Calculated properties

- W2Mo in Cmcm, (001)-oriented surface, 8.9 Å slab: LDA (VWN) (remark: doubtful) electronic DOS in a window of about ±0.2 eV centered on the Fermi energy 0.863 states/eV per atom
- TaNb10 in C2/m, (110)-oriented surface, 9.6 Å slab: HSE12s electronic DOS in a window of about ±0.2 eV centered on the Fermi energy 0.875 states/eV per atom
- Sr3Pd2Sn3 in C2/m, (010)-oriented surface, 4.7 Å slab: HSE12s (remark: doubtful) electronic DOS in a window of about ±0.2 eV centered on the Fermi energy 0.358 states/eV per atom
- RuPt4Pd in P4/mmm, (110)-oriented surface, 3.9 Å slab: HSE06 (remark: doubtful) electronic DOS in a window of about ±0.2 eV centered on the Fermi energy 0.641 states/eV per atom